At the rev-vdW-DF2 level, Sn4AsF4Cl (space group Cm) (+3% biaxial strain in the (010) plane) shows a lattice constant a of 9.812 Å, a unit-cell edge length b of 7.581 Å, a cell parameter along the c axis of 5.978 Å, a density ρ of 4.954 g/cm³, a ⟨dNN⟩ of 2.334 Å and a shortest bond length from Sn to its first coordination sphere of 2.130 Å.